Calculated properties

| compound | functional | shortest distance from Ti to another atom [Å] |
|---|---|---|
| TiO2-B | r²SCAN | 1.770 |